When a neutral vacancy on the Ag sublattice (VAg) in Ca3Ag2Zn intermetallic (Cmmm, no. 65) (24-atom cell, from the pure elements) is calculated with PET-OMAD-S (machine-learned potential), the defect formation enthalpy ΔHf is 0.76 eV. We ran DFT-r2SCAN on a neutral Hf-on-Al antisite (HfAl) in Ti2Al2Hf2C5 (titanium aluminum hafnium carbide) (R-3m, no. 166) (33-atom cell, from the pure elements) and found that its defect formation enthalpy ΔHf is 0.58 eV. When a neutral La vacancy (site 2 of 2) in La3TiAl2O9 (Cmmm) (30-atom cell, from the pure elements) is calculated with MACE-MPA-0 (machine-learned potential), the defect formation enthalpy ΔHf is 5.36 eV. We ran DFT (LDA) on a neutral vacancy on the Sb sublattice (VSb) (site 7 of 8) in InGa6AlSb8 (indium gallium aluminum antimonide) (P1, no. 1) (32-atom cell, from the pure elements) (remark: doubtful: it includes the strain energy of another functional's geometry) and found that its defect formation enthalpy ΔHf is 3.11 eV. We ran vdW-DF2 on a neutral vacancy on the Al sublattice (VAl) (site 1 of 5) in ordered AlP0.8As0.2 (Cm, no. 8) (50-atom cell, from the pure elements) (remark: doubtful: it includes the strain energy of another functional's geometry) and found that its defect formation enthalpy ΔHf is 4.17 eV. When a neutral vacancy on the Sn sublattice (VSn) in Ba5Ag2Sn intermetallic (Fmmm, no. 69) (32-atom cell, from the pure elements) is calculated with DFT-HSE06 (remark: doubtful: it includes the strain energy of another functional's geometry), the defect formation enthalpy ΔHf is 2.24 eV. We ran optB88-vdW on a neutral Mg-on-Hf antisite in Mg3Hf2TiN6 (C2/m) (36-atom cell, from the pure elements) (remark: doubtful: it includes the strain energy of another functional's geometry) and found that its defect formation enthalpy ΔHf is 4.99 eV. We ran PET-OMat-S (machine-learned potential) on a neutral Ti-on-Hf antisite (TiHf) (site 2 of 2) in ordered Hf0.75Ti0.25C (Pmmm, no. 47) (32-atom cell, from the pure elements) and found that its defect formation enthalpy ΔHf is 0.45 eV. When a neutral Cu-on-Ag antisite (CuAg) (site 2 of 3) in Ag6Cu intermetallic (I4/mmm, no. 139) (35-atom cell, Cu-rich) is calculated with r2SCAN+D3(BJ), the defect formation enthalpy ΔHf is 0.48 eV. We ran DFT-HSE06 on a neutral native Se interstitial (Se_i) in K2SnSe3 (potassium tin selenide) (P-1, no. 2) (36-atom cell, from the pure elements) and found that its defect formation enthalpy ΔHf is 0.63 eV. We ran DFT-PBEsol on a neutral vacancy on the Cd sublattice (VCd) in TiHg2Cd intermetallic (P4/mmm, no. 123) (32-atom cell, from the pure elements) and found that its defect formation enthalpy ΔHf is 1.03 eV. When a neutral vacancy on the Ca sublattice (VCa) (next to 4 Ca and 12 Ni) in Ca3LaNi8 intermetallic (R3m, no. 160) (36-atom cell, from the pure elements) is calculated with PET-OMat-S (machine-learned potential), the defect formation enthalpy ΔHf is 0.91 eV. We ran DFT-r2SCAN on a neutral vacancy on the N sublattice (VN) (next to 3 Hf and 3 Zr) in Hf2Zr2N3 (hafnium zirconium nitride) (R3m, no. 160) (28-atom cell, from the pure elements) and found that its defect formation enthalpy ΔHf is 3.66 eV. We ran DFT (LDA) on a neutral Rh-on-Co antisite (RhCo) in SrRhCoSi2 (strontium rhodium cobalt silicide) (I-4m2, no. 119) (25-atom cell, from the pure elements) (remark: doubtful: it includes the strain energy of another functional's geometry) and found that its defect formation enthalpy ΔHf is -1.05 eV. We ran r2SCAN+SOC on a neutral N interstitial (N_i) in La3Sb (lanthanum antimonide) (Pm-3m, no. 221) (32-atom cell, Sb-rich) (remark: doubtful: it includes the strain energy of another functional's geometry) and found that its defect formation enthalpy ΔHf is -2.50 eV. We ran DFT (LDA) on a neutral native Cr interstitial (Cr_i) in CrCdO6I (P312, no. 149) (27-atom cell, from the pure elements) (remark: not the ground state; doubtful: it includes the strain energy of another functional's geometry) and found that its defect formation enthalpy ΔHf is -5.94 eV.